## interstitial B at the (211) twin boundary in θ-CuAl2, most stable site, one solute atom per 0.74 nm²
r²SCAN results
shortest B-Al distance from the solute: 2.17 Å
shortest B-Cu distance from the solute: 2.27 Å
Voronoi volume of the B solute: 10.1 Å³

## interstitial B at the Al3Sc(111)/Ti(0001) coincidence interface, most stable site, one solute atom per 0.87 nm², matched at 1:4 surface cells, rotated by 0°, Ti strained by -1.6% and -1.6%
r²SCAN results
remark: an idealized interface, with no sites tried inside the Ti
shortest B-Al distance from the solute: 2.12 Å
shortest B-Ti distance from the solute: 2.12 Å
shortest B-Sc distance from the solute: 2.27 Å
Voronoi volume of the B solute: 10.0 Å³

## interstitial B at the coincidence interface of Al-terminated θ-CuAl2(001) with TiN(001), most stable site, one solute atom per 0.72 nm², matched at 1:4 surface cells, rotated by 0°, TiN strained by 0.3% and 0.3%
r²SCAN results
remark: an idealized interface, with no sites tried inside the TiN
shortest B-Al distance from the solute: 2.28 Å
shortest B-Ti distance from the solute: 2.70 Å
shortest B-Cu distance from the solute: 3.09 Å
Bader charge of the B solute: -2.79 e
Voronoi volume of the B solute: 12.0 Å³